Formula	Space group	Method	Remark	Result
CaCu5-type Cu5Gd	-	LDA+U	doubtful	calculated band gap E_g 0.0 eV
NbSi2C2Sn	P3m1, #156	PET-OMat-S (machine-learned potential)	-	enthalpy of formation 0.4 eV per atom